DFT results

compound & space group & theory & result \\
\hline
orthorhombic Bi$_4$InSr & #63 & r2SCAN+rVV10 & absolute value of the nuclear quadrupole coupling constant of indium 176 MHz; position of the highest-frequency peak in the indium NQR spectrum 28.1 MHz \\
tetragonal Al$_8$Pd$_4$Sr & #139 & r2SCAN & absolute value of the nuclear quadrupole coupling constant of palladium 85.1 MHz; position of the highest-frequency peak in the palladium NQR spectrum 25.3 MHz \\
tetragonal NbTi$_2$Hf & #123 & r2SCAN & absolute value of the nuclear quadrupole coupling constant of titanium 3.60 MHz; position of the highest-frequency peak in the titanium NQR spectrum 0.771 MHz; Nb-site V$_{zz}$ 4.63 ×10²¹ V/m²; EFG asymmetry parameter η at the Nb site 0.00; absolute value of the nuclear quadrupole coupling constant of niobium 35.8 MHz; position of the highest-frequency peak in the niobium NQR spectrum 5.97 MHz \\
tetragonal Ni$_5$MnGe & #123 & r2SCAN & absolute value of the nuclear quadrupole coupling constant of germanium 1.54 MHz; position of the highest-frequency peak in the germanium NQR spectrum 0.256 MHz \\